r2SCAN+U gives ZnNi9O10 (space group P-1) an E_f of -1.27 eV/atom. r²SCAN gives V3S5 (space group P-1) an E_f of -1.15 eV/atom.